{"formula": "anatase TiO2", "sg": "I4_1/amd", "case": "Cu incorporated on the Ti sublattice, charge +1, spin 2, about Cs symmetry, nucleus: Ti with 6 O at 1.84 to 2.28 Å, 3.32 Å from the atom with the most spin", "xc": "DD-PBE0 on HSE06 geometries", "remark": "not checked against measurements; a lower, rearranged state exists", "quadrupole coupling eQVzz/h of ⁴⁷Ti [MHz]": 38.6}